Computed values

Q: What does HISS give for N_O in amorphous In-Ga-Zn-O (In:Ga:Zn = 1:2:1) (O site originally coordinated by two Zn at 1.87 and 1.91 Å and one In at 1.99 Å) (remark: a learned potential made the glass; not checked against measurements, and a related check on crystals missed; a single hole may be bound too weakly; one site in one model; includes a lasting rearrangement of the glass)?
A: The (1+/0) level's depth below the conduction band minimum is 1.66 eV, the (0/1-) level's depth below the conduction band minimum is 0.85 eV, the (1+/0) level relative to the valence band maximum is 2.16 eV and the (0/1-) level relative to the valence band maximum is 2.97 eV.

Task: estimate the PBEsol (partly with r²SCAN force constants) + T-matrix and Boltzmann transport result for O$_{C}$ in diamond (carbon) (charge state +1, 1 unpaired electron, free-carrier scattering neglected) (remark: the same calculation in r2SCAN missed its lab check on dopants that give free carriers; leaves out scattering by the defect's spin or reorientation; from a small supercell, whose images affect the defect strongly).
Answer: defect concentration for a 10% reduction in lattice thermal conductivity at room temperature 2.7e+18 per cm³ and defect concentration for a 50% reduction in lattice thermal conductivity at room temperature 4.2e+19 per cm³